beta-Ga2O3 [C2/m], N on O's site next to a vacancy of O, on the O site with 3 Ga neighbours at a mean 1.91 Å and the O site with 4 Ga neighbours at a mean 2.01 Å, net spin 0 μB at charge +1 and 1 μB at charge 0, in a metastable form at charge +1 by DD-r2SCAN (remark: one charge is never the lowest (negative U)) -> (+/0) thermodynamic transition level above the valence band edge 4.18 eV, donor ionization energy (+/0) 1.36 eV
single interstitial Mo atom in a-ZrO2, mean of per-cell minimum-energy sites by PBEsol on r2SCAN geometries (remark: not checked against measurements; a learned potential made the glass; an electronic state is unsure; this method may prefer other sites; charge or spin leaves the guest in some cells) -> (2+/0) thermodynamic transition level above the valence band edge 2.64 eV
zincblende gallium monoarsenide, S(As)-Vac(Ga) pair, energetically preferred configuration in each charge state by DD-r2SCAN (remark: the spin is unsure) -> acceptor ionization energy (0/-) 0.28 eV, pressure coefficient of the (0/-1) transition level relative to the valence band maximum -7 meV/GPa, pressure coefficient of the depth of the (0/-1) charge transition level below the conduction band edge 121 meV/GPa
cubic magnesium monoxide (MgO) [Fm-3m], Tc(Mg) defect, M_tot = 2 μ_B at q = +1, M_tot = 1 μ_B at q = 0 by r2SCAN meta-GGA (remark: this method missed its lab check) -> (+/0) thermodynamic transition level above the valence band edge 3.42 eV, donor ionization energy (+/0) 2.27 eV